Calculated properties

r2SCAN+rVV10 run on C32H28N2S4 in P-1 finished: volume = 10 Å³ per atom
r2SCAN+U run on AcCoSeO6 in P312 finished: distance to the next valence band = 0.23 eV
r2SCAN+rVV10 run on ordered Ta5Te0.5Se1.5 in P4mm finished: states at the Fermi level = 0.61 per eV per atom
r2SCAN meta-GGA run on ScV5Ru6 in Cmmm finished: mean Bader charge (Sc) = 1.50 e, mean Bader charge (V) = 1.10 e, mean Bader charge (Ru) = -1.16 e
r2SCAN meta-GGA run on Ba3PtIn2 in C2/c finished: resistivity times mean free path along worst axis = 82.0 ×10⁻¹⁶ Ω m²
r2SCAN shifted to the HSE06 gap run on La3Bi13Ti12O48 in P1 finished: refractive index at 589 nm (nearly perpendicular to the ab plane) = 2.40, refractive index at 589 nm (at 3° from a) = 2.41, refractive index at 589 nm (at 3° from b) = 2.45
r2SCAN meta-GGA run on MgPd2CuH in P4/mmm finished: field gradient Vzz (H) = 0.24 ×10²¹ V/m², field gradient's asymmetry (H) = 0.00, quadrupole coupling size (H) = 0.016 MHz, highest NQR line (H) = 0.012 MHz
r2SCAN meta-GGA run on Ti2Fe2IrPtGa2 in P-4m2 finished: formation energy = -0.6 eV per atom
r2SCAN meta-GGA run on hcp Ag in P63/mmc finished: formation energy = 0.0 eV per atom
r2SCAN+U+rVV10 run on CdInVCl6 in C2 finished: hole mass (at 5° from the normal to the ab plane) = 0.67 m_e, hole mass (at 5° from a) = 1.0 m_e, hole mass (along b) = 2.6 m_e
r2SCAN meta-GGA run on BaMn2AsN2 in P-1 finished: shear modulus = 19.6 GPa, Young's modulus = 50.3 GPa, Poisson ratio = 0.28, density = 4.95 g/cm³, hydrostatic bulk modulus = 28.6 GPa, universal anisotropy index = 4.0
r2SCAN meta-GGA run on Dy2S3 in Pnma finished: elastic constant (C11) = 114 GPa, elastic constant (C12) = 59.5 GPa, elastic constant (C13) = 70.6 GPa, elastic constant (C22) = 171 GPa, elastic constant (C23) = 56.3 GPa, elastic constant (C33) = 133 GPa